Calculated properties

crystal; case; functional; shortest Mg-Ni distance [Å]; shortest Mg-Al distance [Å]; expansion normal to the boundary, relative to the clean one [Å]
Al-site Mg in the Σ5 (310)/[001] symmetric tilt GB of NiAl with the CsCl structure; 1.29 solute atoms per nm²; r²SCAN; 2.67; 2.88; 0.04